DFT results

Compound & Symmetry & Functional & Remark & Result \\
\hline
Be$_2$HgZnSeTe$_3$ & Pmm2, no. 25 & GGA-PBEsol & doubtful & mean electronic relative permittivity 9.302; long-wavelength refractive index (mean over directions) 3.050 \\
CsRbLi$_2$Mo$_2$O$_8$ & P3, no. 143 & GGA-PBEsol & - & mean electronic relative permittivity 2.736; long-wavelength refractive index (mean over directions) 1.654; birefringence (extraordinary less ordinary index) 0.004 \\
Cd$_3$Zn$_3$S$_4$Se$_2$ & C2, no. 5 & EV93 & - & mean electronic relative permittivity 5.639; long-wavelength refractive index (mean over directions) 2.375 \\
KSnH & P2$_1$/m, no. 11 & HLE16 & doubtful & mean electronic relative permittivity 6.387; long-wavelength refractive index (mean over directions) 2.527 \\
YAgSe$_2$ & P$\bar{4}$2$_1$m, no. 113 & GGA-PBEsol & doubtful & mean electronic relative permittivity 9.600; long-wavelength refractive index (mean over directions) 3.098 \\
Al3GaO4 & C2 & GGA-PBEsol & - & mean electronic relative permittivity 4.544; long-wavelength refractive index (mean over directions) 2.132 \\
FrK$_2$F$_3$ & P$\bar{3}$m1, no. 164 & GGA-PBEsol & - & mean electronic relative permittivity 2.303; long-wavelength refractive index (mean over directions) 1.518 \\
CsInBr$_2$ & C2/c, no. 15 & GGA-PBEsol & - & mean electronic relative permittivity 3.841; long-wavelength refractive index (mean over directions) 1.960 \\